hydroxylated α-cristobalite SiO2(101) (single silanols, 4.9 OH/nm²), band of the antisymmetric Ir-C stretch of CH bonded to two C and Ir (mixed with the skeletal bend at CH bonded to two C and Ir; one mode per cell) at the reacting site after the step O-H* + Ir(MeCp)(chd) → O-Ir(chd)* + MeCpH (chd = 1,3-cyclohexadiene), cell area 1.6 nm² / rev-vdW-DF2 (remark: not checked against measurements; the product may have lower forms) / out-of-plane IR intensity per cell 0.7 km/mol
MoO2Br adsorbed on tetragonal MoSi2(110) with mixed Mo/Si termination / detailed balance with unit sticking on optB88-vdW//rev-vdW-DF2 (remark: the same calculation in rev-vdW-DF2 missed its lab check on binding energies) / log10 of the thermal desorption rate constant k_des in s⁻¹ at 200 °C -29.6 / log10 of the thermal desorption rate constant k_des in s⁻¹ at 300 °C -21.2 / log10 of the thermal desorption rate constant k_des in s⁻¹ at 400 °C -15.4